Computed values

Mo(NtBu)2(NMe2)2 adsorbed on amorphous HfO2 with 6.7 OH per nm² (coverage 0.42 per nm², intact) was studied in r2SCAN+rVV10 (remark: one small patch, and a learned potential made the glass; at best metastable, as a reacted form is lower in r2SCAN+rVV10), where its shortest bond from adsorbate N to surface Hf equals 2.47 Å, its shortest bond from adsorbate Mo to surface O equals 2.32 Å, its largest change in Mo-N bond length on adsorption equals 0.148 Å, its largest change in C-N bond length on adsorption equals 0.032 Å and its largest change in C-H bond length on adsorption equals -0.013 Å.